Simulation summary

Formula, Symmetry, Case, Method, Remark, Result
tetragonal I₃Li₇O₂, No. 139, -, vdW-DF3-opt1, -, softest optical mode frequency at q = 0 (negative if unstable) 55.79 1/cm
tetragonal CsO₄Rb₂Tc, No. 82, -, r2SCAN, doubtful: two programs disagree under PBEsol, E_form -1.68 eV/atom
cubic GaIrLiNb, No. 216, -, r2SCAN, -, E_form -0.70 eV/atom
In3GaTeS3, Pm, +0.5% biaxial strain in the (001) plane, revM06, -, calculated bandgap 3.15 eV